Computed values

crystal, case, theory, remark, result
a-InGaZnO4 obtained at a quenching rate of 270 K ps⁻¹, "O atom (bonded to 2 In and 1 Zn; 3.64 Å from the defect) at interstitial H (charge -1; as a hydroxyl; nearest metals Ga at 2.4 Å, In at 2.6 Å, In at 2.6 Å, Zn at 3.0 Å and Ga at 3.2 Å)", r2SCAN meta-GGA, "such values missed their lab check; a learned potential made the glass; it may ionize in a larger cell; metals trap two of the electrons, and in HSE06 such forms are almost never as stable as charge +1; includes a lasting rearrangement of the glass", ¹⁷O QCC (C_Q) 4.70 MHz; quadrupolar asymmetry 0.40
amorphous In-Zn oxide (In:Zn = 2:1), "O atom (bonded to 3 In; 3.47 Å from the defect) at interstitial H (charge -1; as H on metal; nearest metals In at 1.9 Å, In at 1.9 Å, In at 3.0 Å, In at 3.1 Å and In at 3.4 Å)", LAK on r2SCAN geometries, such values missed their lab check; a learned potential made the glass; the structure isn't a minimum in HSE06; usually not the lowest form at this charge, ¹⁷O QCC (C_Q) 4.95 MHz
a-In-Ga-O (cation ratio In:Ga = 1:2), "O atom (bonded to 3 In and 1 Ga; 3.43 Å from the defect) at an O vacancy (charge 0; the missing O was bonded to 2 In and 1 Ga; nearest metals Ga at 1.6 Å, In at 1.9 Å, In at 2.4 Å, Ga at 3.0 Å and Ga at 3.4 Å)", HSE06 on r2SCAN geometries, "such values missed their lab check; a learned potential made the glass; the sign means little, as η is near 1", ¹⁷O QCC (C_Q) -2.34 MHz
amorphous InGaZnO_x (In/Ga/Zn molar ratio 3/2/1), "O atom (bonded to 2 Ga and 1 Zn at 1.85 to 1.97 Å), non-defective cell, melt-quench realization 1", r2SCAN with semicore states, such values missed their lab check; a learned potential made the glass, ¹⁷O QCC (C_Q) 3.71 MHz
amorphous In-Ga-Zn oxide (In:Ga:Zn = 4:2:3), "O atom (bonded to 2 In and 1 Zn; 2.83 Å from the defect) at an O vacancy holding one H (charge -1; as H on metal; the missing O was bonded to 2 In and 2 Zn; nearest metals Zn at 1.8 Å, Zn at 1.9 Å, In at 2.1 Å, In at 2.5 Å and Zn at 3.6 Å)", r2SCAN meta-GGA, "such values missed their lab check; a learned potential made the glass; it may ionize in a larger cell; metals trap two of the electrons, and in HSE06 such forms are almost never as stable as charge +1", ¹⁷O QCC (C_Q) -5.11 MHz; quadrupolar asymmetry 0.83
amorphous In-Ga-Zn oxide (In:Ga:Zn = 4:1:1), "O atom (of a hydroxyl; neighbours In at 2.06 Å (which has 5 O), In at 2.12 Å (6 O); H at 0.974 Å; 0.97 Å from the defect) at interstitial H (charge -1; as a hydroxyl; nearest metals Zn at 2.2 Å, In at 2.4 Å, In at 2.6 Å, Ga at 2.7 Å and Zn at 3.2 Å)", HSE06 on r2SCAN geometries, "such values missed their lab check; a learned potential made the glass; the structure isn't a minimum in HSE06; metals trap two of the electrons, and in HSE06 such forms are almost never as stable as charge +1; includes a lasting rearrangement of the glass", ¹⁷O QCC (C_Q) 6.93 MHz; quadrupolar asymmetry 0.63
amorphous In-Ga-Zn oxide (In:Ga:Zn = 2:2:1), "O atom (bonded to 1 In and 2 Zn at 1.87 to 2.10 Å), defect-free, quenched sample 7", r2SCAN with semicore states, such values missed their lab check; a learned potential made the glass, ¹⁷O QCC (C_Q) 4.89 MHz
amorphous InGaZnO_x (In/Ga/Zn molar ratio 1/3/6), "O atom (bonded to 1 In and 3 Zn; to 1 In and 2 Zn without the defect; 3.38 Å from the defect) at interstitial H (charge +1; as a hydroxyl; nearest metals Zn at 2.5 Å, Zn at 2.7 Å, In at 2.7 Å, Zn at 2.7 Å and Ga at 2.8 Å)", LAK on r2SCAN geometries, such values missed their lab check; a learned potential made the glass; includes a lasting rearrangement of the glass, ¹⁷O QCC (C_Q) 2.14 MHz
amorphous InGaZnO_x (In/Ga/Zn molar ratio 5/1/3), "O atom (bonded to 4 In; 3.28 Å from the defect) at interstitial H (charge -1; as a hydroxyl; nearest metals Zn at 2.6 Å, In at 2.8 Å, In at 2.9 Å, In at 3.1 Å and In at 3.1 Å)", LAK on r2SCAN geometries, "such values missed their lab check; a learned potential made the glass; metals trap two of the electrons, and in HSE06 such forms are almost never as stable as charge +1; includes a lasting rearrangement of the glass", ¹⁷O QCC (C_Q) 1.94 MHz
amorphous InGaZnO_x (In/Ga/Zn molar ratio 1/1/4), "O atom (bonded to 1 In and 3 Zn at 1.95 to 2.09 Å), non-defective cell, melt-quench realization 3", r2SCAN meta-GGA, such values missed their lab check; a learned potential made the glass, ¹⁷O QCC (C_Q) 4.36 MHz; quadrupolar asymmetry 0.64
amorphous In-Ga-Zn oxide (In:Ga:Zn = 3:1:2), "O atom (bonded to 2 In, 1 Ga and 1 Zn at 1.88 to 2.25 Å), defect-free, quenched sample 7", HSE06 on r2SCAN geometries, such values missed their lab check; a learned potential made the glass, ¹⁷O QCC (C_Q) 1.71 MHz
a-Ga-Zn-O (cation ratio Ga:Zn = 1:2), "O atom (bonded to 1 Ga and 3 Zn at 1.83 to 2.07 Å), non-defective cell, melt-quench realization 1", r2SCAN with semicore states, such values missed their lab check; a learned potential made the glass, ¹⁷O QCC (C_Q) 1.55 MHz